Simulation summary

| Crystal | Symmetry | Functional | Number density of carriers of each sign without doping at 900 K [cm^-3] |
|---|---|---|---|
| Ca3LaP2N | Immm, No. 71 | HSE06 + SOC | 9.4e+15 |